trigonal BiCaKCl6 (P-31c, trigonal)
functional: r²SCAN+rVV10 shifted to the HSE06 gap
index of refraction at 589 nm for light polarized perpendicular to the c-axis: 1.85
refractive index n_c at 589 nm: 1.82

Fe4Te3S (P4mm)
functional: r²SCAN+rVV10 shifted to the HSE06 gap
index of refraction at 589 nm for light polarized perpendicular to the c-axis: 5.12
refractive index n_c at 589 nm: 3.52

triclinic AlCdCl4 (P-1, triclinic)
functional: r²SCAN+rVV10 shifted to the HSE06 gap
real part of the refractive index at 589 nm with the electric field 48° off the a axis: 1.81
n(589 nm) at 18° from the b axis: 1.82
n (λ = 589 nm, E nearly ⊥ ab): 1.95

C8H8BrClO (P21/c)
functional: r²SCAN+rVV10 shifted to the HSE06 gap
refractive index at 42° from [001] at a wavelength of 589 nm: 1.67
index of refraction for b-polarized light (589 nm): 1.75
real part of the refractive index at 589 nm with the electric field 48° off the a axis: 1.94

CuNi2SbO6 (R3)
functional: r²SCAN+U shifted to the HSE06 gap
index of refraction at 589 nm for light polarized perpendicular to the c-axis: 2.21
refractive index n_c at 589 nm: 2.16

1111-type FeCaAsF
functional: r²SCAN shifted to the HSE06 gap
index of refraction at 589 nm for light polarized perpendicular to the c-axis: 4.44
refractive index n_c at 589 nm: 2.95

orthorhombic NbF5 (Pnma, orthorhombic)
functional: r²SCAN+rVV10 shifted to the HSE06 gap
a-axis refractive index at 589 nm: 1.57
index of refraction for b-polarized light (589 nm): 1.56
refractive index n_c at 589 nm: 1.58

Tl2ThBr6 (P21/c)
functional: r²SCAN+rVV10 shifted to the HSE06 gap
real part of the refractive index at 589 nm with the electric field 20° off the a axis: 2.07
refractive index at 54° from [001] at a wavelength of 589 nm: 2.08
index of refraction for b-polarized light (589 nm): 2.09

monoclinic Pb2Zn2KRb3 (Pm, monoclinic)
functional: r²SCAN shifted to the HSE06 gap
real part of the refractive index at 589 nm with the electric field 35° off the a axis: 2.40
index of refraction for b-polarized light (589 nm): 4.59
refractive index at 52° from [001] at a wavelength of 589 nm: 4.95

trigonal AmSc2Ra3O9 (P-3m1, trigonal)
functional: r²SCAN shifted to the HSE06 gap
index of refraction at 589 nm for light polarized perpendicular to the c-axis: 2.26
refractive index n_c at 589 nm: 2.31

C3H2Cl3N3 (P21/c)
functional: r²SCAN+rVV10 shifted to the HSE06 gap
refractive index at 34° from [001] at a wavelength of 589 nm: 1.69
real part of the refractive index at 589 nm with the electric field 45° off the a axis: 1.80
index of refraction for b-polarized light (589 nm): 1.96

trigonal NpFeI6 (P-31m, trigonal)
functional: r²SCAN+U+rVV10 shifted to the HSE06 gap
index of refraction at 589 nm for light polarized perpendicular to the c-axis: 2.42
refractive index n_c at 589 nm: 2.60

Mg3Mo2O8(SeO3) (P-1)
functional: r²SCAN shifted to the HSE06 gap
refractive index at 37° from [001] at a wavelength of 589 nm: 2.04
n(589 nm) at 35° from the b axis: 2.09
real part of the refractive index at 589 nm with the electric field 35° off the a axis: 2.11

Cu3(SeO3)2Br2 (C2/m)
functional: r²SCAN+rVV10 shifted to the HSE06 gap
real part of the refractive index at 589 nm with the electric field 49° off the a axis: 1.89
refractive index at 30° from [001] at a wavelength of 589 nm: 2.38
index of refraction for b-polarized light (589 nm): 2.45

orthorhombic CuRb2Br2Cl2 (Cmce, orthorhombic)
functional: r²SCAN+rVV10 shifted to the HSE06 gap
a-axis refractive index at 589 nm: 1.97
index of refraction for b-polarized light (589 nm): 2.02
refractive index n_c at 589 nm: 2.02

Yb(IO3)3·2H2O (P-1)
functional: r²SCAN+rVV10 shifted to the HSE06 gap
n(589 nm) at 13° from the b axis: 1.81
real part of the refractive index at 589 nm with the electric field 41° off the a axis: 1.83
refractive index at 9° from [001] at a wavelength of 589 nm: 1.86

triclinic U3ScO10 (P-1, triclinic)
functional: r²SCAN+U shifted to the HSE06 gap
n(589 nm) at 42° from the b axis: 2.14
real part of the refractive index at 589 nm with the electric field 47° off the a axis: 2.15
refractive index at 32° from [001] at a wavelength of 589 nm: 2.21

orthorhombic Bi2MgBa2 (Cmc21, orthorhombic)
functional: r²SCAN shifted to the HSE06 gap + SOC
a-axis refractive index at 589 nm: 3.93
index of refraction for b-polarized light (589 nm): 3.76
refractive index n_c at 589 nm: 3.72

monoclinic CoRb3F6 (C2/m, monoclinic)
functional: r²SCAN+U shifted to the HSE06 gap
real part of the refractive index at 589 nm with the electric field 47° off the a axis: 1.48
index of refraction for b-polarized light (589 nm): 1.49
refractive index at 14° from [001] at a wavelength of 589 nm: 1.49

trigonal InNiRbCl6 (P312, trigonal)
functional: r²SCAN+U+rVV10 shifted to the HSE06 gap
index of refraction at 589 nm for light polarized perpendicular to the c-axis: 1.74
refractive index n_c at 589 nm: 1.71

orthorhombic VCo3Se2S2 (Cmm2, orthorhombic)
functional: r²SCAN shifted to the HSE06 gap
a-axis refractive index at 589 nm: 4.18
index of refraction for b-polarized light (589 nm): 4.00
refractive index n_c at 589 nm: 4.30

BaCo2(AsO4)2 (R-3)
functional: r²SCAN+U shifted to the HSE06 gap
index of refraction at 589 nm for light polarized perpendicular to the c-axis: 1.89
refractive index n_c at 589 nm: 1.86

triclinic Re2La3O9 (P-1, triclinic)
functional: r²SCAN shifted to the HSE06 gap
real part of the refractive index at 589 nm with the electric field 18° off the a axis: 2.32
refractive index at 53° from [001] at a wavelength of 589 nm: 2.53
refractive index at 41° from [001] at a wavelength of 589 nm: 2.91

tetragonal CrCu2Se4 (P-42m, tetragonal)
functional: r²SCAN+rVV10 shifted to the HSE06 gap
index of refraction at 589 nm for light polarized perpendicular to the c-axis: 4.15
refractive index n_c at 589 nm: 2.42

KSe3 (C2)
functional: r²SCAN+rVV10 shifted to the HSE06 gap
refractive index (589 nm, nearly ⊥ bc plane): 2.33
index of refraction for b-polarized light (589 nm): 3.40
refractive index at 10° from [001] at a wavelength of 589 nm: 4.36

trigonal Hg2NaCs3H8 (P-3m1, trigonal)
functional: r²SCAN shifted to the HSE06 gap
index of refraction at 589 nm for light polarized perpendicular to the c-axis: 1.91
refractive index n_c at 589 nm: 1.90

Ge2TeI2 (R-3m)
functional: r²SCAN+rVV10 shifted to the HSE06 gap
index of refraction at 589 nm for light polarized perpendicular to the c-axis: 5.35
refractive index n_c at 589 nm: 4.60

CdBeTe2 (I-42d)
functional: r²SCAN+rVV10 shifted to the HSE06 gap
index of refraction at 589 nm for light polarized perpendicular to the c-axis: 2.95
refractive index n_c at 589 nm: 2.85

orthorhombic CuLuSrTe3 (Cmcm, orthorhombic)
functional: r²SCAN+rVV10 shifted to the HSE06 gap
a-axis refractive index at 589 nm: 3.27
index of refraction for b-polarized light (589 nm): 3.24
refractive index n_c at 589 nm: 3.26

monoclinic UThRb2N4 (P2/m, monoclinic)
functional: r²SCAN shifted to the HSE06 gap
n (λ = 589 nm, E nearly ⊥ ab): 2.26
index of refraction for b-polarized light (589 nm): 2.73
real part of the refractive index at 589 nm with the electric field 5° off the a axis: 2.78

rhombohedral Y6Sr7SeF30 (R-3, rhombohedral)
functional: r²SCAN shifted to the HSE06 gap
index of refraction at 589 nm for light polarized perpendicular to the c-axis: 1.63
refractive index n_c at 589 nm: 1.64

monoclinic HgAg2GeF8 (P2/m, monoclinic)
functional: r²SCAN shifted to the HSE06 gap
refractive index at 43° from [001] at a wavelength of 589 nm: 1.56
index of refraction for b-polarized light (589 nm): 1.61
real part of the refractive index at 589 nm with the electric field 46° off the a axis: 1.70